Ag1 Ca1 Ga1 Mg1 (F-43m) by MS0 → volume 21 Å^3/atom
Ga4 S2 Se3 (C2/m) by r2SCAN meta-GGA → volume 20 Å^3/atom